Calculated properties

At the r2SCAN meta-GGA level, Ba5Zn2Th2O11 [I4/mmm] shows a theoretical band gap of 2.24 eV.

At the r2SCAN meta-GGA level, Sr2Fe4GeP3 [Amm2] shows a volume of 18.1 Å³/atom.

According to r2SCAN meta-GGA, LuPaIr2 [Amm2] has a density of 16.04 g/cm³, an energy above competing phases of 17 meV/atom, a cohesive energy of 7.23 eV/atom and a states at Fermi level of 0.81 per eV per atom.

At the HSE06 hybrid DFT level, Rb2PtCl4F2 [I4/mmm] shows a theoretical least direct gap of 3.22 eV.

According to r2SCANh, Li2CaSiO4 [I-42m] has a theoretical least direct gap of 7.67 eV, a density of 2.99 g/cm³ and an energy above competing phases of -20 meV/atom.

According to r2SCAN+D4, Zn2Sc2(CN2)5 [P-1] has a volume of 11.9 Å³/atom.

At the r2SCAN meta-GGA level, Lu2WO6 [Fddd] shows a formation energy of -3.19 eV/atom.

According to r2SCAN+rVV10, CuMoTe2Cl [P-3m1] has a formation energy of -0.39 eV/atom.

At the r2SCAN meta-GGA level, FeNiP [I-4m2] shows a density of 6.66 g/cm³, an energy above competing phases of 46 meV/atom, a cohesive energy of 4.62 eV/atom and a states at Fermi level of 0.45 per eV per atom.

At the r2SCAN+U level, CuCr2O7 [P1] shows a formation energy of -1.42 eV/atom.

According to a learned potential, harmonic, on a structure that the potential relaxed and DFT didn't, SrAg2(CN)4 [I4/mmm] has a lowest optical phonon at Γ (negative if imaginary) by a learned potential of 50 cm⁻¹, a highest phonon at Γ without the LO shift by a learned potential of 2209 cm⁻¹, a lowest phonon among the waves that double the cell (negative if imaginary) by a learned potential of -50 cm⁻¹, a most imaginary phonon (negative, or 0 if there is none) by a learned potential of -50 cm⁻¹ and a top of the phonon spectrum by a learned potential of 2209 cm⁻¹.

According to DFT (PBEsol), In2AlI7 [P1] has a volume of 43.2 Å³/atom.